DFT results

rubidium potassium aluminum fluoride RbKAlF₅ in Pmmm; AM05 (remark: doubtful); hole mass (harmonic mean over directions): 4.589 m_e